amorphous In-Ga oxide (In:Ga = 1:2), O vacancy (charge +1; the missing O was bonded to 1 In and 3 Ga; nearest metals Ga at 1.8 Å, Ga at 1.8 Å, Ga at 2.3 Å, In at 2.8 Å and Ga at 3.1 Å) by HSE06 on r2SCAN geometries (remark: not checked against measurements; a learned potential made the glass; this form is never the stable one in HSE06) → rms EPR linewidth ΔB_rms (whole pattern, In, Ga and H hyperfine structure) 88.3 mT, standard deviation σ of the entire In, Ga and H hyperfine pattern in ESR after removing the nucleus with the largest contribution 18.2 mT, normalized participation ratio of the spin density (~180-atom cell) 0.031